Within r2SCAN+rVV10, Au2Bi8Rh (C2/m, No. 12) is found to have a worst-axis ρ_0λ of 26.9 ×10⁻¹⁶ Ω m².

Within r²SCAN, Ag2AuMn (I-4m2, No. 119) is found to have a worst-axis ρ_0λ of 12.4 ×10⁻¹⁶ Ω m².

Within r²SCAN, AsMnNi14 (P4/mmm, No. 123) is found to have a worst-axis ρ_0λ of 11.5 ×10⁻¹⁶ Ω m² and a current spin polarization of 51 %.

Ag2BaMg4 (R-3m, No. 166) was studied in r²SCAN, where its worst-axis ρ_0λ equals 43.5 ×10⁻¹⁶ Ω m².